DFT results

Task: estimate the LAK on r2SCAN geometries result for an O atom (bonded to 2 Ga and 1 Zn at 1.84 to 2.02 Å) in amorphous In-Ga-Zn-O (In:Ga:Zn = 1:2:1) (defect-free, quenched sample 6) (remark: such values missed their lab check; a learned potential made the glass).
Answer: oxygen-17 quadrupolar coupling C_Q 3.91 MHz

Task: estimate the LAK on r2SCAN geometries result for an O atom (bonded to 4 In; to 3 In without the defect; 3.73 Å from the defect) at an O vacancy (charge +2; the missing O was bonded to 3 In; nearest metals In at 2.1 Å, In at 2.1 Å, In at 2.7 Å, Zn at 3.0 Å and In at 3.8 Å) in amorphous indium zinc oxide with an atomic In:Zn ratio of 5:1 (remark: such values missed their lab check; a learned potential made the glass).
Answer: oxygen-17 quadrupolar coupling C_Q -1.73 MHz

Task: estimate the r2SCAN with semicore states result for an O atom (bonded to 2 In and 1 Ga at 1.83 to 2.20 Å) in amorphous indium gallium oxide with an atomic In:Ga ratio of 1:2 (defect-free, quenched sample 7) (remark: such values missed their lab check; a learned potential made the glass; the sign means little, as η is near 1).
Answer: oxygen-17 quadrupolar coupling C_Q 3.60 MHz

Task: estimate the r2SCAN result for an O atom (bonded to 3 In and 1 Ga; 3.01 Å from the defect) at interstitial H (charge -1; as H on metal; nearest metals Ga at 1.7 Å, In at 2.3 Å, Ga at 2.9 Å, Ga at 3.2 Å and In at 3.3 Å) in amorphous indium gallium oxide with an atomic In:Ga ratio of 3:1 (remark: such values missed their lab check; a learned potential made the glass; usually not the lowest form at this charge; the sign means little, as η is near 1).
Answer: oxygen-17 quadrupolar coupling C_Q -1.64 MHz and EFG asymmetry parameter η 0.94

Task: estimate the r2SCAN result for an O atom (bonded to 2 In, 1 Ga and 1 Zn; 3.60 Å from the defect) at an O vacancy holding two H (charge 0; as two H on metals; the missing O was bonded to 4 In; nearest metals In at 2.2 Å, In at 2.3 Å, In at 2.4 Å, In at 2.8 Å and Zn at 3.0 Å) in amorphous In-Ga-Zn oxide (In:Ga:Zn = 2:1:3) (remark: such values missed their lab check; a learned potential made the glass).
Answer: oxygen-17 quadrupolar coupling C_Q -2.95 MHz and EFG asymmetry parameter η 0.45

Task: estimate the LAK on r2SCAN geometries result for an O atom (bonded to 4 In at 2.07 to 2.26 Å) in amorphous indium zinc oxide with an atomic In:Zn ratio of 1:1 (defect-free, quenched sample 5) (remark: such values missed their lab check; a learned potential made the glass).
Answer: oxygen-17 quadrupolar coupling C_Q -1.31 MHz

Q: What does HSE06 on r2SCAN geometries give for an O atom (bonded to 3 Ga; 3.00 Å from the defect) at interstitial H (charge +1; as a hydroxyl; nearest metals Ga at 2.4 Å, Zn at 2.5 Å, Zn at 2.6 Å, Ga at 2.7 Å and Ga at 3.0 Å) in amorphous gallium zinc oxide with an atomic Ga:Zn ratio of 2:1 (remark: such values missed their lab check; a learned potential made the glass; includes a lasting rearrangement of the glass)?
A: The oxygen-17 quadrupolar coupling C_Q is 4.14 MHz.

Q: What does LAK on r2SCAN geometries give for an O atom (bonded to 3 In and 1 Zn at 2.08 to 2.36 Å) in amorphous indium zinc oxide with an atomic In:Zn ratio of 2:1 (defect-free, quenched sample 5) (remark: such values missed their lab check; a learned potential made the glass)?
A: The oxygen-17 quadrupolar coupling C_Q is 2.89 MHz.

Q: What does r2SCAN give for an O atom (bonded to 2 In and 2 Zn; 3.46 Å from the defect) at an O vacancy holding one H (charge +1; as H on metal; the missing O was bonded to 2 In and 1 Zn; nearest metals Zn at 1.8 Å, In at 2.0 Å, In at 2.3 Å, In at 3.2 Å and Zn at 3.5 Å) in amorphous indium zinc oxide with an atomic In:Zn ratio of 1:2 (remark: such values missed their lab check; a learned potential made the glass)?
A: The oxygen-17 quadrupolar coupling C_Q is 1.74 MHz and the EFG asymmetry parameter η is 0.75.

Q: What does LAK on r2SCAN geometries give for an O atom (bonded to 2 In and 1 Ga; to 3 In without the defect; 2.44 Å from the defect) at interstitial H (charge -1; as H on metal; nearest metals In at 1.8 Å, In at 1.9 Å, Zn at 3.0 Å, In at 3.2 Å and Ga at 3.2 Å) in amorphous In-Ga-Zn-O (In:Ga:Zn = 3:2:1) (remark: such values missed their lab check; a learned potential made the glass; usually not the lowest form at this charge; includes a lasting rearrangement of the glass)?
A: The oxygen-17 quadrupolar coupling C_Q is 5.25 MHz.

Task: estimate the LAK on r2SCAN geometries result for an O atom (bonded to 2 In and 1 Zn; 2.63 Å from the defect) at an O vacancy with one H 2.3 Å away (charge -1; as H on metal; the missing O was bonded to 2 In and 1 Ga; the metals nearest to the vacant site are Ga at 1.4 Å, In at 1.8 Å, In at 2.2 Å, Ga at 3.3 Å and Zn at 3.5 Å) in a-InGaZnO4 cooled at a rate of 3 × 10¹² K/s (remark: such values missed their lab check; a learned potential made the glass; metals trap two of the electrons, and in HSE06 such forms are almost never as stable as charge +1).
Answer: oxygen-17 quadrupolar coupling C_Q 4.37 MHz

Task: estimate the HSE06 on r2SCAN geometries result for an O atom (bonded to 3 In; 3.28 Å from the defect) at an O vacancy (charge 0; the missing O was bonded to 2 In and 1 Ga; nearest metals In at 1.6 Å, Ga at 1.7 Å, In at 2.2 Å, In at 3.1 Å and Zn at 3.5 Å) in amorphous In-Ga-Zn-O (In:Ga:Zn = 3:1:1) (remark: such values missed their lab check; a learned potential made the glass).
Answer: oxygen-17 quadrupolar coupling C_Q 4.54 MHz

Q: What does LAK on r2SCAN geometries give for an O atom (bonded to 4 In; 3.42 Å from the defect) at interstitial H (charge -1; as H on metal; nearest metals In at 1.9 Å, In at 2.0 Å, Zn at 2.5 Å, In at 3.0 Å and In at 3.6 Å) in amorphous In-Ga-Zn-O (In:Ga:Zn = 10:1:1) (remark: such values missed their lab check; a learned potential made the glass; usually not the lowest form at this charge; the sign means little, as η is near 1)?
A: The oxygen-17 quadrupolar coupling C_Q is 2.52 MHz.

Task: estimate the r2SCAN result for an O atom (bonded to 3 Ga; 3.01 Å from the defect) at an O vacancy holding one H (charge +1; as H on metal; the missing O was bonded to 3 Ga; nearest metals Ga at 1.8 Å, Ga at 2.3 Å, Ga at 3.1 Å, Zn at 3.1 Å and Ga at 3.5 Å) in amorphous gallium zinc oxide with an atomic Ga:Zn ratio of 5:1 (remark: such values missed their lab check; a learned potential made the glass).
Answer: oxygen-17 quadrupolar coupling C_Q 5.35 MHz and EFG asymmetry parameter η 0.42

Q: What does r2SCAN give for an O atom (bonded to 1 Ga and 2 Zn; 2.40 Å from the defect) at an O vacancy holding two H (charge 0; as two H on metals; the missing O was bonded to 2 Ga and 1 Zn; nearest metals Ga at 1.8 Å, Ga at 1.9 Å, Zn at 2.4 Å, Zn at 2.6 Å and Ga at 3.4 Å) in amorphous gallium zinc oxide with an atomic Ga:Zn ratio of 1:1 (remark: such values missed their lab check; a learned potential made the glass; includes a lasting rearrangement of the glass)?
A: The oxygen-17 quadrupolar coupling C_Q is 3.34 MHz and the EFG asymmetry parameter η is 0.85.

Task: estimate the HSE06 on r2SCAN geometries result for an O atom (bonded to 2 In and 2 Ga; to 1 In and 2 Ga without the defect; 3.52 Å from the defect) at an O vacancy (charge 0; the missing O was bonded to 4 In; nearest metals In at 2.0 Å, In at 2.1 Å, In at 2.5 Å, In at 2.7 Å and Ga at 3.4 Å) in amorphous In-Ga-Zn oxide (In:Ga:Zn = 4:1:1) (remark: such values missed their lab check; a learned potential made the glass).
Answer: oxygen-17 quadrupolar coupling C_Q 4.68 MHz

Task: estimate the r2SCAN with semicore states result for an O atom (bonded to 1 In and 2 Zn at 1.91 to 2.09 Å) in amorphous indium zinc oxide with an atomic In:Zn ratio of 1:3 (defect-free, quenched sample 6) (remark: such values missed their lab check; a learned potential made the glass).
Answer: oxygen-17 quadrupolar coupling C_Q 5.14 MHz

Q: What does LAK on r2SCAN geometries give for an O atom (neighbours Ga at 1.82 Å (which has 4 O), Ga at 1.86 Å (4 O), Ga at 2.03 Å (4 O); 2.49 Å from the defect) at an O vacancy holding two H (charge 0; as two H on metals; the missing O was bonded to 1 In, 2 Ga and 1 Zn; nearest metals Ga at 2.0 Å, Ga at 2.2 Å, In at 2.3 Å, Zn at 2.8 Å and Ga at 3.4 Å) in amorphous In-Ga-Zn-O (In:Ga:Zn = 2:3:1) (remark: such values missed their lab check; a learned potential made the glass; the sign means little, as η is near 1)?
A: The oxygen-17 quadrupolar coupling C_Q is 5.32 MHz and the EFG asymmetry parameter η is 0.92.

Task: estimate the r2SCAN result for an O atom (bonded to 2 In and 2 Zn; 2.49 Å from the defect) at an O vacancy with one H 2.6 Å away (charge -1; as H on metal; the missing O was bonded to 1 In, 1 Ga and 2 Zn; the metals nearest to the vacant site are Ga at 1.6 Å, In at 1.7 Å, Zn at 2.2 Å, Zn at 2.3 Å and Zn at 3.6 Å) in amorphous In-Ga-Zn-O (In:Ga:Zn = 2:1:1) (remark: such values missed their lab check; a learned potential made the glass; metals trap two of the electrons, and in HSE06 such forms are almost never as stable as charge +1).
Answer: oxygen-17 quadrupolar coupling C_Q 2.90 MHz and EFG asymmetry parameter η 0.77

Task: estimate the LAK on r2SCAN geometries result for an O atom (bonded to 2 Ga; 3.00 Å from the defect) at interstitial H (charge +1; as a hydroxyl; nearest metals Ga at 2.4 Å, Ga at 2.5 Å, Ga at 2.7 Å, Ga at 3.0 Å and Ga at 3.5 Å) in Ga2O3 in the amorphous phase (remark: such values missed their lab check; a learned potential made the glass; includes a lasting rearrangement of the glass).
Answer: oxygen-17 quadrupolar coupling C_Q -5.46 MHz

Q: What does r2SCAN give for an O atom (neighbours Ga at 1.85 Å (which has 5 O), Ga at 2.00 Å (6 O), In at 2.13 Å (6 O); 2.84 Å from the defect) at interstitial H (charge -1; as H on metal; nearest metals Ga at 1.5 Å, Ga at 2.6 Å, Ga at 2.6 Å, In at 2.9 Å and Zn at 3.2 Å) in amorphous In-Ga-Zn-O (In:Ga:Zn = 1:4:1) (remark: such values missed their lab check; a learned potential made the glass; usually not the lowest form at this charge; includes a lasting rearrangement of the glass)?
A: The oxygen-17 quadrupolar coupling C_Q is 4.48 MHz and the EFG asymmetry parameter η is 0.88.

Task: estimate the LAK on r2SCAN geometries result for an O atom (bonded to 1 In and 3 Zn at 1.93 to 2.23 Å) in amorphous indium zinc oxide with an atomic In:Zn ratio of 1:5 (defect-free, quenched sample 6) (remark: such values missed their lab check; a learned potential made the glass).
Answer: oxygen-17 quadrupolar coupling C_Q -1.77 MHz

Q: What does LAK on r2SCAN geometries give for an O atom (bonded to 1 Ga and 3 Zn at 1.84 to 2.19 Å) in amorphous gallium zinc oxide with an atomic Ga:Zn ratio of 1:2 (defect-free, quenched sample 5) (remark: such values missed their lab check; a learned potential made the glass)?
A: The oxygen-17 quadrupolar coupling C_Q is -1.88 MHz.

Q: What does LAK on r2SCAN geometries give for an O atom (of a hydroxyl; neighbours In at 2.19 Å (which has 6 O), In at 2.23 Å (6 O), Ga at 2.24 Å (6 O); H at 0.981 Å; 0.98 Å from the defect) at interstitial H (charge -1; as a hydroxyl; nearest metals Ga at 2.6 Å, In at 2.7 Å, In at 2.7 Å, In at 2.8 Å and Ga at 3.0 Å) in amorphous indium gallium oxide with an atomic In:Ga ratio of 2:1 (remark: such values missed their lab check; a learned potential made the glass; it may ionize in a larger cell; metals trap two of the electrons, and in HSE06 such forms are almost never as stable as charge +1)?
A: The oxygen-17 quadrupolar coupling C_Q is -6.08 MHz and the EFG asymmetry parameter η is 0.64.